Calculated properties

With HSE06-D3(BJ)//r²SCAN+rVV10, we obtain for the reaction SiHCl3(g) → SiHCl2* + Cl* (dissociative adsorption) at the two atoms of one dimer (bare Ge and bare Ge) on otherwise H-covered Si0.75Ge0.25(001)-2×1, strained to the lattice of Si (−1.0%) (2.36 nm² cell) (remark: not checked against measurements; one random arrangement of the alloy) an adsorption energy of the reactant before it reacts (negative values mean binding) of -0.54 eV and an energy of reaction, from isolated reactants to product of -1.92 eV.
Calculations on GaN (space group P6_3mc) doped with 6.1×10²⁰ cm⁻³ of Zn replacing 1.39% of the Ga atoms (ordered array of charge-neutral dopants, undoped r2SCAN cell parameters, dopant point group 3m) with r2SCAN (remark: not checked against measurements) yield a mean radius R1 of the first coordination shell of Zn of 2.009 angstrom, a min. NN distance of Zn of 2.005 angstrom, a longest bond length around Zn of 2.010 angstrom, an off-site displacement of the zinc atom of 0.01 angstrom and a mean undoped-host bond length at the substitution site of 1.948 angstrom.
Calculations on vacancy-compensated Mg-doped Pca2₁ HfO2, Mg on 3.12% of cation sites and vacancies on 1.56% of O sites (uniform cation-plane-crossing switching path through Pbcm (oxygen crosses), (001) film, ε_biax = -2%, one quasirandom Hf31MgO63 cell) with r²SCAN+rVV10 (remark: this method missed its lab check; real films switch at far lower fields) yield an intrinsic coercive field for forward switching, from the steepest slope of the energy path of 20.0 MV/cm and an intrinsic Ec from the steepest slope of the path (backward) of 20.0 MV/cm.
Calculations on the elementary step CHCHCCCHCH* → CHCHCCCH* + CH* on Si-terminated IrSi(011) (b < a < c setting) with rev-vdW-DF2 (remark: not checked against measurements) yield a reaction energy E_rxn, non-interacting separate adsorbates of 1.21 eV.